Within r²SCAN+rVV10, a single Pt adatom on uncoated InAs(110) (remark: the adatom is metastable, as it's lower once it enters or rearranges the surface) is found to have a distance to the closest As atom at the energetically most favorable site of 2.56 Å, a vertical adatom height in the most favourable adsorption site, referenced to the clean surface's outermost atom of -0.16 Å, a Bader charge at the most stable site of -0.58 e and a Hirshfeld spin moment (absolute value) of the adsorbed atom at its global-minimum adsorption site of 0.00 μB.